Calculated properties

Q: What does HSE06-D3(BJ)//r2SCAN+rVV10 give for the reaction AlCl2* + F* + HCl(g) → AlCl3* + HF(g) at a top Al atom (originally bonded to 5 F) on α-AlF3(11-20) surface (1.39 nm² cell) (remark: not checked against measurements; a state may be metastable)?
A: The reaction energy of the ligand's uptake is 0.86 eV.

Q: What does PBE0-D3(BJ)//ωB97X-D3(BJ) give for gaseous RuS⁺ (sextet, cation of: ruthenium monosulfide) (remark: the doublet is spin-contaminated, so the true gap may differ much; a ground state's spin is unsure)?
A: The electronic energy of the doublet relative to the sextet is 0.56 eV.

Q: What does PBE0-D3(BJ)//ωB97X-D3(BJ) give for the La(OH)2⁺ + OH + 2e⁻ channel in electron ionization of gas-phase La(OH)3 (remark: not checked against measurements)?
A: The thermochemical threshold energy at 0 K is 9.97 eV.

Q: What does LC-ωPBE-D3(BJ)/SMD//B3LYP-D4 give for aqueous Si-O scission with H2SO4 as the etching species (SiF3-OSiH3 cluster for SiO2) (3 further explicit waters, etchant at 1 mol/L, its parts already together, an alternative to the lowest path found, associative path) (remark: this method missed its lab check)?
A: The Gibbs energy barrier at 25 °C (largest rise from the reactants or any minimum reached first) is 69.0 kJ/mol.

Q: What does r2SCAN on HSE06 geometries give for the complex formed by a vacant oxygen site and a vacant gallium site (Va_O–Va_Ga) in ZnGaInO4 (P2/m) (Ga and Zn ordered in rows, charge 0, spin 1/2, on the O site with 2 Ga and 2 Zn at a mean 1.99 Å, about C1 symmetry, nucleus: Ga with 5 O at 1.87 to 2.17 Å, 1.88 Å from the atom with the most spin) (remark: the sign means little, as η is near 1)?
A: The quadrupole coupling eQVzz/h of ⁶⁹Ga is 6.97 MHz.

Q: What does optB88-vdW//r2SCAN+rVV10 give for the reaction [C4H11O3Si]* + Ru(tmm)(CO)3 → [C4H11O3Si]Ru(tmm)(CO)2* + CO (Ru(tmm)(CO)3 = tricarbonyl(trimethylenemethane)ruthenium) at a full inhibitor layer of butyltrihydroxysilane (bound by Si(nBu)(OH)3 → SiC4H11O3* + ½ H2; 5.6 per nm²) on bare TiN(100) (1.78 nm² cell) (remark: not checked against measurements; from a constrained structure, not a true saddle)?
A: The transition-state energy (relative to the separated reactants) is 7.81 eV.

Q: What does CCSD(T)//ωB97X-D3(BJ) give for the gas-phase dissociative electron attachment e⁻ + B(OEt)2 → B(OEt) + OEt⁻ (remark: not checked against measurements)?
A: The thermochemical threshold energy at 0 K is 1.89 eV.

Q: What does detailed balance with unit sticking on rev-vdW-DF2 give for adsorbed MoI3 on Mo(110) (remark: this method missed its lab check on binding energies; a bond is so stretched that an adsorbate may be little more than its pieces; some starts fell apart, so it may be short-lived)?
A: The log10 of the desorption rate constant in s⁻¹ (200 °C) is -57.1, the log10 of the desorption rate constant in s⁻¹ (300 °C) is -43.9 and the log10 of the desorption rate constant in s⁻¹ (400 °C) is -34.7.

Task: estimate the optB88-vdW//r2SCAN+rVV10 result for the reaction [C6H17NSi2]H* + Ru(EtCp)2 → [C6H17NSi2]Ru(EtCp)* + EtCpH (Ru(EtCp)2 = bis(ethylcyclopentadienyl)ruthenium) at a full inhibitor layer of hexamethyldisilazane (bound by SiMe3(NHSiMe3) → Si2C6H18N* + ½ H2; 1.9 per nm²), less one molecule per cell, on bare (0001) face of ruthenium (1.57 nm² cell) (remark: not checked against measurements; other bonds change too).
Answer: transition-state energy (relative to the separated reactants) 1.41 eV, reaction energy (from the separated reactants to the adsorbed products) 0.88 eV and reaction energy (from the separated reactants to the separated products) 2.08 eV

Q: What does r2SCAN+rVV10//rev-vdW-DF2 give for TiF3 adsorbed on the Si-terminated C54-TiSi2(111) surface precovered with 8.8 Si atoms/nm² (1.36 nm² cell) (remark: the same calculation in rev-vdW-DF2 missed its lab check on clean surfaces)?
A: The adsorption energy (negative if bound) is -1.68 eV and the change in adsorption energy from the clean surface (positive if weaker) is 0.10 eV.

Q: What does LAK on r2SCAN geometries give for Cl-doped SnO2 (P42/mnm, 1.56% of O sites substituted, 8.6×10²⁰ cm⁻³) (periodic array of neutral dopants, at the undoped r2SCAN lattice, site symmetry mm2, no spin-orbit coupling) (remark: the same calculation in HSE06 missed its lab check; another form is close in energy, and other methods may prefer it)?
A: The calculated change in the band gap on doping (between the host-like band edges) is 0.005 eV.

Task: estimate the ωB97M-V//ωB97X-D3(BJ) result for the gas-phase dissociative ionization e⁻ + SiH3(CH2Ph) → SiH2(CH2Ph)⁺ (rearranged) + H + 2 e⁻ (remark: not checked against measurements).
Answer: thermochemical threshold energy at 0 K 10.20 eV